HSE06 predicts that the Ta-Cr compound Ta3Cr2 (R-3m) has a lowest Γ-point phonon frequency excluding acoustic modes (imaginary reported as negative) of 147.0 cm⁻¹. rVV10 gives InSiS3 (P-31m) a lowest Γ-point phonon frequency excluding acoustic modes (imaginary reported as negative) of 44.62 cm⁻¹. r2SCAN gives Cd5MgS4Se2 (Pmm2) a lowest Γ-point phonon frequency excluding acoustic modes (imaginary reported as negative) of 32.27 cm⁻¹, a relative permittivity εr (electronic contribution, averaged over directions) of 5.409 and a n_avg (long-wavelength limit, mean over directions) of 2.326. PBEsol gives Cd4ZnSTe4 (R3m) a lowest Γ-point phonon frequency excluding acoustic modes (imaginary reported as negative) of 21.62 cm⁻¹. HSE06 predicts that the Mg-Ti-Zn compound MgTiZn (P4/nmm) has a lowest Γ-point phonon frequency excluding acoustic modes (imaginary reported as negative) of 107.9 cm⁻¹. MACE-MPA-0+D3(BJ) (machine-learned potential) predicts that TiNBr (titanium nitride bromide) (R-3m) (uniaxially strained by -1% along [11-20]) has a lowest Γ-point phonon frequency excluding acoustic modes (imaginary reported as negative) of 67.87 cm⁻¹. PBEsol predicts that hexagonal lithium peroxide (biaxially strained by +0.8% in the (0001) plane) has a lowest Γ-point phonon frequency excluding acoustic modes (imaginary reported as negative) of 133.6 cm⁻¹ and a κph(300 K) perpendicular to the c axis of 5.632 W/m·K. PBEsol gives ZrTa2MoB4 (zirconium tantalum molybdenum boride) (Pmm2) a lowest Γ-point phonon frequency excluding acoustic modes (imaginary reported as negative) of 125.8 cm⁻¹, a λe-ph of 0.236 and a mean free path of electrons at 300 K of 13.06 nm.